Computed values

| compound | symmetry | case | functional | remark | result | experimental value |
|---|---|---|---|---|---|---|
| 3R-MoSSe | - | two-dimensional crystal, 4 layers thick | SCAN | doubtful | ionization potential (IP) 3.77 eV | - |
| gamma-TiCu | P4/nmm | neutral titanium vacancy, 32-site supercell, μ_Ti at the Ti-rich limit | MACE-MPA-0 (machine-learned potential) | - | formation enthalpy 2.51 eV | - |
| monoclinic HfTi$_3$Si$_4$ (hafnium titanium silicide) | Pm | neutral titanium vacancy (site 3 of 3), 32-atom supercell | PBEsol | - | D(E) averaged from about 0.4 eV below to about 0.4 eV above E$_F$ 0.450 states/eV per atom | - |
| trigonal GeSi$_7$C$_4$ | P3m1 | neutral silicon vacancy (site 3 of 7), 36-atom supercell | GFN1-xTB (tight binding) | - | D(E) averaged from about 0.4 eV below to about 0.4 eV above E$_F$ 0.096 states/eV per atom | - |
| SiO2 | C2221 | (110) surface, 13.2 Å film | HSE06@PBE | - | ionization potential (IP) 7.66 eV | SiO2 (amorphous): ionisation energy = 9.4 eV |
| CaCdF4 | Pmmn | (100) surface, 5.8 Å film | PBE | - | E$_{vac}$ − E$_{CBM}$ 3.17 eV | - |
| BN | P-6m2 | sheet, 3 layers | LDA | - | E$_{vac}$ − E$_{CBM}$ 1.76 eV | BN (cubic, F-43m): electron affinity = -0.3 eV |
| monoclinic HfTi$_3$N$_4$ (hafnium titanium nitride) | C2/m | (010) surface plane, thickness t = 7.6 Å | PBE | - | D(E) averaged from about 0.2 eV below to about 0.2 eV above E$_F$ 0.554 states/eV per atom | - |
| Ga6InAlN8 | P1, triclinic | - | r2SCAN | - | ΔE$_{mix}$ vs. Cm InGa$_3$N$_4$ and Cm AlGa$_3$N$_4$ 1.391 meV per atom | - |
| hexagonal InS (indium monosulfide) | P6$_3$/mmc | two-dimensional crystal, 2 layers thick | LDA | - | ionization potential (IP) 6.25 eV | - |
| monoclinic Pd$_2$TeSe$_3$ (100) | P2$_1$ | thickness t = 6.1 Å | r2SCAN | - | ionization potential (IP) 5.25 eV | - |
| CuInAl4S8 | R3m | neutral S vacancy (next to 4 Al), 28-atom cell | HSEsol | - | calculated largest energy gap near the Fermi level 0.750 eV; calculated E$_{gap}$ (HOMO-LUMO) 0.750 eV | - |
| monoclinic Sc$_9$AlIn$_2$N$_{12}$ (scandium aluminum indium nitride) | C2/m | - | PBE | doubtful: it includes the strain energy of another functional's geometry | enthalpy of formation -1.66 eV per atom | - |
| 2H-SiC | P63mc | - | PBE | - | calculated largest energy gap near the Fermi level 2.269 eV; calculated E$_{gap}$ (HOMO-LUMO) 2.269 eV | band gap = 3.2 eV (2H) |
| S4 V1 W1 | P-6m2 | Va_S^0 center (next to 3 V), periodic cell with 24 atoms | PBE+D3(BJ) | - | average outward displacement of the defect's nearest neighbors 0.188 Å; largest atomic shift in the host crystal 0.520 Å | - |
| InAlSb2 | P3m1 | (11-20) surface, 6.7 Å film | HSE06@PBE | - | calculated E$_g$ (direct) 1.474 eV | - |